Simulation summary

| compound | symmetry | system | method | result | expt. |
|---|---|---|---|---|---|
| CoIrGe2Si2 | R-3m | - | SevenNet-l3i5 (machine-learned potential) | lowest zone-center optical phonon frequency (negative if imaginary) 78.19 cm-1 | - |
| AuTeI | P21/c | +1.5% biaxial strain in the (010) plane | PBE0@PBE | calculated smallest valence-to-conduction band gap at the same k-point 2.128 eV | unstrained AuTeI (P21/c): optical gap 0.9 eV (approximate value, spectral reflectance) |
| Sc2AlGaN4 | P-1 | P-1 order with 80% unlike pairs | PBE | aggregate compressional wave velocity V_P 8.831 km/s; speed of sound (shear waves, polycrystal) 5.225 km/s; Debye temperature from elastic constants 788.7 K | - |
| CuPt-ordered GaAlAs2 | - | -1.5% uniaxial strain along [0001] | PBEsol | hole effective mass (harmonic mean over directions) 0.158 mₑ; elastic strain energy 2.053 meV per atom; uniaxial stress (+ tensile, − compressive) -1.893 GPa | - |